First-principles data

* a 3-layer stack of GaSe in AbbA CaaC AbbA stacking, sites lettered from the bottom, anions in capitals: HSE06 on r²SCAN+rVV10 geometries (remark: not checked against measurements) E_VBM − E_vac(top) at 0.12 of the way from Γ to M -5.819 eV, layer 1 character of the valence-band maximum (bottom layer = 1) 25 %, layer 2 character of the valence-band maximum (bottom layer = 1) 50 %, layer 3 character of the valence-band maximum (bottom layer = 1) 25 %, conduction band edge at Γ with respect to the vacuum level above the slab -3.575 eV, projected weight of the lowest-energy conduction band state on layer 1 from the bottom 29 %
* OH-terminated α-cristobalite SiO2(101) bearing 4.9 single Si–OH groups per square nanometer, surface O atom (bonded to Si, and to Si of the adsorbate; 0.1 Å above the adsorbate-free surface's top heavy atom) beside the adsorbed product of the step O-SiMe2(NMe2)* + H → O-SiMe2* + HNMe2 (earlier: SiMe2(NMe2)2 binds at O-H and loses NMe2 as HNMe2), areal coverage of 0.61 per square nanometer: HSE06 ΔSCF on r²SCAN+rVV10 geometries (remark: its lab check passed, but had no case like this; the product may have lower forms) O 1s binding energy (referenced to the vacuum level of the adsorbate-free surface, calibrated to one measured line) 537.66 eV, binding energy offset of the oxygen 1s photoemission peak from the substrate's own peak -0.30 eV
* hydroxylated ZrO2(-111) in the monoclinic phase, with 4.5 bridging OH/nm², reaction Hf(MeCp)2Me(OMe) → Hf(MeCp)2(OMe)* + Me* (Hf(MeCp)2Me(OMe) = methoxo(methyl)bis(methylcyclopentadienyl)hafnium), at a gas pressure of 10 Pa, in a 1.33 nm² simulation cell: transition-state theory on ωB97M-V//r²SCAN+rVV10 (remark: r2SCAN+rVV10 missed its lab check on sticking probabilities; includes a rearrangement of the surface; the product can fall back, so it assumes a further step that takes 1 s; with estimated vibrations) log₁₀ of the net reaction rate per surface site (s⁻¹) at 150 °C, side reactions ignored -0.6, log₁₀ of the net reaction rate per surface site (s⁻¹) at 250 °C, side reactions ignored -1.4, log₁₀ of the net reaction rate per surface site (s⁻¹) at 350 °C, side reactions ignored -3.9, log₁₀ of the net reaction rate per surface site (s⁻¹) at 450 °C, side reactions ignored -5.7
* monoclinic HfO2 in P21/c, Ni on Hf's site, charge 0, spin 1, about C1 symmetry, nucleus: O with 1 Ni at 2.08 Å and 3 Hf at 2.09 to 2.20 Å, 2.08 Å from the atom with the most spin: r²SCAN on HSE06 geometries (remark: the ground state is unsure; in a test radical the isotropic part was over 25% off the all-electron value) a_iso(¹⁷O) -29.4 MHz, ¹⁷O axial hyperfine parameter b with A∥ = a + 2b -7.02 MHz
* Pt in Fm-3m, H trapped at a vacancy, H next to 3 Pt, including the vacancy's formation, H taken from H2 gas: r2SCAN (remark: not checked against measurements; run without spin, though r2SCAN would give the crystal moments) solution energy without ZPE correction 0.57 eV, solution energy E_sol including zero-point energy 0.61 eV
* the gas-phase dissociative ionization e⁻ + GaH(OMe) → Ga(OMe)⁺ + H + 2 e⁻: r²SCAN-D4//ωB97X-D3(BJ) (remark: not checked against measurements) thermochemical reaction threshold ΔE(0 K) 10.14 eV
* Si (001) (2×1 phase, H-capped elsewhere), band of the Ge-Si stretch of SiH3 bonded to Ge (one mode per cell) at the reacting site after the step SiH4(g) → SiH3* + H* (at the two atoms of one dimer (bare Ge and bare Ge)), lateral cell size 2.4 nm²: rev-vdW-DF2 (remark: not checked against measurements; the product may have lower forms) I_IR per cell (E ⊥ surface) 0.0 km/mol
* the gas-phase reaction WO2(NMe2)2 → WO2H(NMe2) + MeN=CH2: PBE0-D3(BJ) size of the imaginary frequency along the reaction coordinate at the transition state 254 cm-1, transition-state C-H bond length (bond being broken) 1.777 Å, transition-state W-N bond length (bond being broken) 2.254 Å, d_TS(W-H), forming bond 1.815 Å
* the gas-phase reaction CH3C(CH2)NC(CH3)NC(CH3)CH3 → CH3C(CH3)NC(CH3)NH + CH2CCH2: PBE0-D3(BJ) (remark: not checked against measurements) Δ_rH(298 K) 151.7 kJ/mol, ΔS_rxn (298 K, 1 bar) 171 J/(mol K)
* 2H-WS2 in P63/mmc, Si on W's site: r²SCAN+rVV10 with HSE06 band edges ZPL for capture of a valence-band hole (initial charge state -2) 0.87 eV, Franck–Condon shift for hole capture at charge -2 0.04 eV, luminescence band width at 300 K for capture of a hole by the defect with charge -2 0.11 eV
* hexagonal La2O3(0001) hydroxylated to 10.0 OH groups/nm², surface O atom (bonded to 4 La; 2.4 Å below the surface's top heavy atom; one of 5 alike): HSE06 ΔSCF on r²SCAN+rVV10 geometries (remark: its lab check passed, but had no case like this; one of several forms of this termination; the surface is metastable, as it has a lower form; the substrate's O line converged slowly; a little less sure, as it converged slowly) binding energy offset of the oxygen 1s photoemission peak from the substrate's own peak 0.10 eV
* 4H-silicon carbide, complex of a native C interstitial and a native C interstitial (C_i–C_i), 4H polytype, charge +1, spin 1/2, about Cs symmetry, nucleus: C with 2 C at 1.32 to 1.43 Å and 2 Si at 1.81 to 2.06 Å, part of the defect, 1.32 Å from the atom with the most spin: HSE06 A_iso(¹³C) -21.1 MHz, anisotropic ¹³C HFC A_aniso (A∥ = A_iso + 2A_aniso) 18.2 MHz, N↑ − N↓ in the atom's Voronoi cell 0.118 electrons, local p-channel spin population (PAW-sphere projection) 0.078 electrons
* 4-layer stack of H-MoTe2 in AbA BaB AcA CaC stacking, anion positions in capital letters, lowest atomic plane first: r²SCAN+rVV10 (remark: not checked against measurements) interlayer binding energy per van der Waals gap 22.33 meV/Å², change in electrostatic potential from the bottom vacuum to the top vacuum -52.4 mV, out-of-plane 2D polarization (positive upward) -0.464 pC/m
* gaseous Sb(vinyl)Cl2, name: dichloro(vinyl)antimony: binary-encounter-Bethe (BEB) theory on Hartree-Fock orbitals with an ωB97M-V threshold (remark: not checked against measurements) Maxwellian EII rate coefficient at kT_e = 2 eV 3.7e-16 m³/s, Maxwellian EII rate coefficient at kT_e = 3 eV 3.2e-15 m³/s, Maxwellian EII rate coefficient at kT_e = 5 eV 2.1e-14 m³/s, Maxwellian EII rate coefficient at kT_e = 10 eV 1.1e-13 m³/s
* HfO2/SiO2 on Si(001) (model 2), model's only O atom bonded to three Hf and one Si in the amorphous HfO2 in a stack: PBEsol on HSE06 geometries (remark: atoms' shifts narrowly missed their lab check; one small model of the interface; includes this model's interface dipole) initial-state O 1s binding-energy shift (relative to the mean line inside the amorphous SiO2 on the channel's upper face) 0.09 eV
* dissociative ionization of gaseous SO by electron impact to form S⁺ + O + 2 e⁻: r²SCAN-D4//ωB97X-D3(BJ) (remark: not checked against measurements) thermochemical reaction threshold ΔE(0 K) 16.02 eV
* ring ligand detachment from adsorbed Ni(cyclo[CCHCHCHCH]) to form Ni* and cyclo[CCHCHCHCH]* on the mixed Al–Ni termination of NiAl(110): harmonic transition-state theory on optB88-vdW//rev-vdW-DF2 (remark: the same calculation in rev-vdW-DF2 missed its lab check on barriers; no saddle was found on the path) decadic logarithm of the forward rate coefficient in s⁻¹ at 200 °C 3.7, decadic logarithm of the forward rate coefficient in s⁻¹ at 300 °C 5.5, decadic logarithm of the forward rate coefficient in s⁻¹ at 400 °C 6.8, base-10 logarithm of the per-site reverse rate constant in s⁻¹ at 300 °C and unit coverages 10.7
* CH3NH2(ads) → CH3NH(ads) + H(ads) on Si-terminated PtSi(011) (axes b < a < c): harmonic transition-state theory on optB88-vdW//rev-vdW-DF2 (remark: the same calculation in rev-vdW-DF2 missed its lab check on barriers) decadic logarithm of the forward rate coefficient in s⁻¹ at 200 °C 4.8, decadic logarithm of the forward rate coefficient in s⁻¹ at 300 °C 6.2, decadic logarithm of the forward rate coefficient in s⁻¹ at 400 °C 7.2, base-10 logarithm of the per-site reverse rate constant in s⁻¹ at 300 °C and unit coverages -0.4, base-10 logarithm of the reactive sticking coefficient at 300 °C 0.0
* gas-phase reaction RuCp2 + Si(CH3)(OSiH3)3 → Ru(CH3)Cp + Si(OSiH3)3(cyclo[CHCHCHCHCH]), second reactant: a molecular model of a methyl; surface modeled: a low-k organosilicate: r²SCAN-D4//ωB97X-D3(BJ) (remark: not checked against measurements; the saddle lies below the separated products; another of the model's groups binds in the highest saddle, which may lie too low; part of the path wasn't followed, so the barrier may be higher) enthalpy of the singlet transition state relative to the separated reactants at 298 K 320.9 kJ/mol
* ZnInGaO4 (indium gallium zinc oxide) in #160, Ta-for-Ga substitution (TaGa), ordered host, defect charge +2, defect density 1E20/cm³, carrier scattering of phonons omitted, direction-averaged: PBEsol (partly with r²SCAN force constants) + T-matrix and Boltzmann transport (remark: the same calculation in r2SCAN missed its lab check on dopants that give free carriers; the defect's scattering is probably a little low; the real, disordered material conducts heat much less well) κ_lat at 300 K with the defect modeled as a pure force-constant perturbation 21.1 W/m·K
* non-crystalline Ga-Zn oxide of metal composition Ga:Zn = 1:1, Ga atom (neighbours O at 1.88, 1.91, 1.93, 2.01 and 2.02 Å; nearest metal Ga at 3.13 Å), quenched structure 2, no defects: r²SCAN ΔSCF (remark: not checked against measurements; a learned potential made the glass) E_B(Ga 2p) − ⟨E_B(Ga 2p, defect-free film)⟩ -0.12 eV
* gaseous RhO, name: rhodium monoxide: r²SCAN-D4//ωB97X-D3(BJ) (remark: the doublet is spin-contaminated, so the true gap may differ much) electronic spin-state splitting E_doublet − E_quartet 0.23 eV
* perovskite CaTiO3 with 2 La for Ca and 1 Ca vacancy in 8 formula units, lowest arrangement found, stress-free, space group Pmm2, pseudocubic axes a ≤ b ≤ c, single domain at 0 K and fixed strain: LDA (remark: the same calculation in r2SCAN+rVV10 missed its lab check; the perovskite cell's tilts and polarity may come from its cation order; the cell is polar, so this may be a frozen ferroelectric's response; r2SCAN+rVV10 overestimates undoped CaTiO3's permittivity) average static dielectric constant 91.8, a-axis static dielectric constant 139, static ε_r along b 87.1, static dielectric tensor component ε_cc 49.4
* gas-phase ion-pair formation e⁻ + ZnMe(CH2SiMe3) → Zn(CH2SiMe3)⁺ + CH3⁻ + e⁻: ωB97M-V//ωB97X-D3(BJ) (remark: not checked against measurements) thermochemical reaction threshold ΔE(0 K) 10.02 eV